DFT results

Calculations on Ag2 Au2 Se1 Te1 (space group Cmm2, orthorhombic) with DFT (LDA) (remark: doubtful: the cell and its end members may not have kept one structure) yield an enthalpy of mixing ΔH<sub>mix</sub> from the P4mm end members Ag<sub>4</sub>TeSe and Au<sub>4</sub>TeSe of -28.74 meV atom⁻¹.